Q: What does r²SCAN + T-matrix and Boltzmann transport give for La on Sn's site in rutile SnO2 (P42/mnm) (charge -1, no free-carrier scattering, 1e20 defects/cm³) (remark: this method missed its lab check on dopants that give free carriers; the defect's scattering is probably a little low)?
A: The average phonon-defect relaxation rate 1/τ at 1.5 THz, force-constant change only is 8.0 ns⁻¹, the average phonon-defect relaxation rate 1/τ at 2 THz, force-constant change only is 18 ns⁻¹, the average phonon-defect relaxation rate 1/τ at 3 THz, force-constant change only is 81 ns⁻¹, the average phonon-defect relaxation rate 1/τ at 4 THz, force-constant change only is 85 ns⁻¹, the average phonon-defect relaxation rate 1/τ at 6 THz, force-constant change only is 130 ns⁻¹ and the average phonon-defect relaxation rate 1/τ at 8 THz, force-constant change only is 100 ns⁻¹.

Q: What does DFT-r2SCAN give for a Zn atom (bonded to 4 O; 3.76 Å from the defect) at an O vacancy holding one H (charge -1; as H on metal; the missing O was bonded to 3 Ga; nearest metals Ga at 1.7 Å, Ga at 2.0 Å, Ga at 2.2 Å, Ga at 3.0 Å and Zn at 3.3 Å) in amorphous InGaZnO4 generated with a cooling rate of 3 K/ps (remark: such values missed their lab check; a learned potential made the glass; metals trap two of the electrons, and in HSE06 such forms are almost never as stable as charge +1)?
A: The ⁶⁷Zn NQCC (C_Q) is 13.6 MHz and the ηQ is 0.80.

Q: What does rev-vdW-DF2//r²SCAN+rVV10 give for the ligand transfer F* + BBr3 → Br* + BFBr2, which hands Br to a top Sc atom (originally bonded to 5 F) on ScF3(100), fivefold site (1.62 nm² surface cell) (remark: not checked against measurements)?
A: The energy of the lowest-energy bound state located relative to the separated reactants is -1.83 eV and the ΔE_rxn from the most strongly bound state found to the separated products is 1.27 eV.

Task: estimate the r²SCAN ΔSCF on r²SCAN+rVV10 geometries result for an F atom (bonded to 2 Ti of the surface) of reacted NF3 (split into NO (with O from the slab, with no bond to the surface) and 3 × F (on Ti)) on hydroxylated anatase TiO2(001), with 4.7 terminal OH per nm² (coverage 0.78 per nm²) (remark: not checked against measurements; the real surface's full reconstruction is left out; other products may be lower).
Answer: F 1s binding energy shift relative to F bonded to N in gas-phase NF3 -4.25 eV, initial-state component of the F 1s binding energy shift with respect to F bound to N in gaseous NF3 -2.02 eV and core-hole screening part of the F 1s CLS relative to F bonded to N in an isolated NF3 molecule -2.23 eV

Q: What does DFT-r2SCAN give for diffusion of interstitial H in tetragonal Ta4N5 (I4/m) (highest saddle point along the three-dimensional migration path, H with 2 N in its first coordination shell) (remark: rough, from a coarse k-mesh)?
A: The Ω_rel is 5.1 Å3.

Task: estimate the HISS result for a complex of Hf-site Ti and a H interstitial in m-HfO2 (total spin moment of 1 μB in the 0 charge state and 0 μB in the -1 charge state, with a metastable structure in the 0 charge state) (remark: one charge is never the lowest (negative U); a lower electronic state was found; the host also self-traps holes; such values missed their lab check).
Answer: Eem^vert (h⁺ capture, initial q = -1) 1.45 eV

Task: estimate the r²SCAN ΔSCF on r²SCAN+rVV10 geometries result for a Zn atom (in C2H5Zn; bonded to C, and to O and Ge of the surface) of reacted ZnEt2 (split into C2H5Zn (on Ge and O) and C2H5 (on Si)) on Si0.5Ge0.5(100) with Si–OH and Ge–H on every dimer, alternating sides along the dimer row (at a coverage of 0.82/nm²) (remark: not checked against measurements; one random arrangement of the alloy; other products may be lower).
Answer: ΔBE of Zn 2p3/2 vs. 2-fold C-coordinated Zn in gas-phase Zn(C2H5)2 -1.98 eV, initial-state part of the Zn 2p3/2 shift (relative to Zn bonded to 2 C in gaseous ZnEt2) -0.06 eV and final-state (screening) part of the Zn 2p3/2 shift (relative to Zn bonded to 2 C in gaseous ZnEt2) -1.92 eV

Task: estimate the rev-vdW-DF2//r²SCAN+rVV10 result for the reaction N2H4(g) → N2H3* + H* (dissociative adsorption; N2H3 goes to the Al atom and H to the N atom) at two top atoms that face each other across a trough (bare Al and bare N) on clean (10-10) surface of AlN (1.23 nm² supercell) (remark: r2SCAN+rVV10 missed its lab check on barriers).
Answer: Ea (from the adsorbed state) 0.06 eV, ΔETS (vs. separated reactants) -2.56 eV and reverse activation barrier Ea,r 0.61 eV